Calculated properties

rSCAN gives Sb3As5O12 (P1) (remark: doubtful: it includes the strain energy of another functional's geometry) an E_mix (ref. As2O3 and Sb2O3, both P21/c) of 5.108 meV per atom.